First-principles data

- rhombohedral Cs4BeAs2 (No. 166): DFT-PBEsol (remark: doubtful) static k value 9.3
- tetragonal Au2MgZn (No. 123), lattice fixed to that of Au2AgZn: DFT-r2SCAN softest optical mode frequency at q = 0 (negative if unstable) 53.54 cm^-1
- hexagonal W2N (No. 194): DFT-HSE06 softest optical mode frequency at q = 0 (negative if unstable) 56.55 cm^-1
- As2OSe2 (C2/m): AK13 calculated electronic band gap 1.73 eV
- triclinic RbAuSe2O8 (No. 2): DFT (LDA) E_form -0.98 eV atom⁻¹
- orthorhombic Pb5Hg2S6Se (No. 44): DFT-PBEsol calculated lowest direct bandgap 0.876 eV
- rhombohedral Na2SrPbCl6 (No. 146), under +1.12% shear between [11-20] and [1-100]: DFT-HSE06 calculated electronic band gap 5.38 eV
- HgZnS2 (P3m1): vdW-DF3-opt1 atomic volume 22.4 Å³ per atom
- hexagonal CaO (No. 194): DFT-HSE06 calculated electronic band gap 4.78 eV; vs lab value: CaO (rocksalt, Fm-3m): band gap = 6.9 eV
- hexagonal BaZnBO3F (No. 174): DFT (LDA) E_form -3.05 eV atom⁻¹
- monoclinic In4SnO8 (No. 12), -0.8% uniaxial strain parallel to [001]: DFT-r2SCAN (remark: without LO-TO splitting) highest optical phonon frequency at Γ 719 cm^-1
- orthorhombic Hf3NbC4 (No. 47): PET-OMAD-S (machine-learned potential) Hill shear modulus 164.1 GPa, Young's modulus (Voigt–Reuss–Hill average) 402.7 GPa, Poisson's ratio (Voigt–Reuss–Hill average) 0.227, longitudinal wave speed c_L in a polycrystal 6.273 km/s, transverse sound velocity v_t of the polycrystalline aggregate 3.727 km/s, Debye temperature (elastic) 538.3 K
- rhombohedral Mg2Zn3S4Te (No. 160): DFT-HSE06 E_form -1.03 eV atom⁻¹
- hexagonal LaPt2Zn3 (No. 191): DFT (LDA) E_form -0.70 eV atom⁻¹
- tetragonal HfZrMo2Si2 (No. 107): DFT-PBEsol B_0 182 GPa
- V4Cr (R-3m): vdW-DF3-opt1 mean density of states in a window of roughly ±0.2 eV centred on E_F 1.374 states/eV per atom